HSE06+D3 predicts that ThOI2 (P63/mmc) has a net moment of 0.00 μB per atom.
Boltzmann equation in the hybrid HSE06 predicts that Fe2 O4 Sr1 (P2_1) (temperature: 300) (remark: without scattering by spins) has a mean lattice thermal conductivity at 300 K by the Boltzmann equation in HSE06 of 1.64 W/(m K), a lattice thermal conductivity in its worst direction at 300 K by the Boltzmann equation in HSE06 of 1.42 W/(m K) and a ratio of the best direction's lattice thermal conductivity to the worst's at 300 K by the Boltzmann equation in HSE06 of 1.32.
r²SCAN gives Li4MoO5 (P-1) a net moment of 0.00 μB per atom.
r²SCAN predicts that MgZnO2 (I41/amd) has a lattice thermal conductivity along a at 300 K by the Boltzmann equation in r2SCAN of 14.98 W/(m K), a lattice thermal conductivity along b at 300 K by the Boltzmann equation in r2SCAN of 14.98 W/(m K), a lattice thermal conductivity along c at 300 K by the Boltzmann equation in r2SCAN of 14.20 W/(m K), a free path beyond which half of the heat is carried at 300 K by the Boltzmann equation in r2SCAN of 313.3 nm, a mean lattice thermal conductivity with one isotope of each element at 300 K by the Boltzmann equation in r2SCAN of 14.90 W/(m K) and a share of the heat-carrying phonons' scattering that is by four-phonon collisions at 300 K by the Boltzmann equation in r2SCAN of 10.3 %.
r2SCAN+rVV10 gives P12 S5 Sn5 (P2_1) a density of 3.77 g/cm³, an energy above competing phases of 20 meV/atom and a cohesive energy of 3.64 eV/atom.
r²SCAN gives O1 Pb1(01-12) (R3) a surface energy of 0.38 J/m².
r²SCAN predicts that Ce1 Hf7 O16 (P1) has a calculated band gap of 2.15 eV.
r2SCAN+rVV10 with the gap of HSE06, with independent particles gives In1 O6 Sb3 (C2) a film's extinction coefficient k at 193 nm of 1.16 and a film's refractive index n at 193 nm of 2.26.
HSEsol gives LaSbSiO6 (P-6c2) a volume of 12.3 Å³ per atom.
Ziman's formula (on r2SCAN's electron-phonon coupling, with PBEsol's spin-orbit correction) gives CsCl-type HfRu (spin-orbit: if heavy) a rise of the phonon-limited resistivity with temperature at 300 K in r2SCAN, with any correction for spin-orbit coupling of 0.368 % per K.
r2SCAN+rVV10 gives 2H-TaTe2 (P6_3/mmc) a bulk modulus of 35 GPa.
r2SCAN, quasi-harmonic to first order gives Cu3 In1 (P6_3/mmc) a mean linear thermal expansion at 300 K by r2SCAN of 18.4 10⁻⁶/K, a mean Grüneisen parameter at 300 K by r2SCAN of 2.30 and a thermal pressure coefficient at 300 K by r2SCAN of 6.63 MPa/K.